DFT results

## amorphous Al2O3 with 7.2 F per nm², C atom (bonded to 3 H and C; one of 2 alike) of intact adsorbed AlMe2(OiPr), coverage 0.90 per nm²
r²SCAN+rVV10 results
remark: one small patch, and a learned potential made the glass; the surface is metastable, as it has a lower form; a bond of the surface opens
bond distance R(C–H): 1.09 angstrom
C–C bond length: 1.51 angstrom
vertical offset Δz from the highest non-H atom of the pre-adsorption surface: 1.3 angstrom